optB88-vdW predicts that ScZnIn (space group F-43m) has a mean atomic volume of 21.4 Å³/atom.